{"formula": "CaAgCu3Ni", "sg": "Cm", "xc": "DFT (r2SCAN)", "incompressibility [GPa]": 109}
{"formula": "CoTa8", "sg": "I4/mmm", "xc": "PET-OMat-S (machine-learned potential)", "incompressibility [GPa]": 192}
{"formula": "Sn3Y6N2", "sg": "I4/mmm", "xc": "SevenNet-0 (machine-learned potential)", "incompressibility [GPa]": 70}
{"formula": "Hf3Rh2Co", "sg": "P4/mmm", "xc": "PET-OMat-S (machine-learned potential)", "incompressibility [GPa]": 170}